Simulation summary

DFT (r2SCAN) run on cadmium molybdenum fluoride CdMoF6 (P6_3/mmc, #194), lattice fixed to that of HgMoF6 finished: mean distance to the nearest neighbour = 2.037 Å, mean distance from the Cd site to its 12 nearest neighbours = 3.210 Å
DFT (PBEsol) run on Ba3Ag3AuIn2 (Cm), +1% biaxial strain in the (100) plane, other dimensions held finished: density of states within about 0.2 eV of the Fermi level = 0.666 states/eV per atom, energy relative to the unstrained cell = 1.551 meV/atom, mean in-plane stress, positive in tension = 0.961 GPa